Calculated properties

Compound & System & Functional & Remark & ¹⁷O C_Q [MHz] \\
\hline
amorphous InGaZnO4 quenched at 270 K/ps & O atom (bonded to 2 Ga and 1 Zn; 3.47 Å from the defect) at an O vacancy (charge 0; the missing O was bonded to 2 In, 1 Ga and 1 Zn; nearest metals Ga at 1.6 Å, In at 1.9 Å, Zn at 2.0 Å, In at 2.3 Å and In at 3.6 Å) & LAK on r2SCAN geometries & such values missed their lab check; a learned potential made the glass & 4.98 \\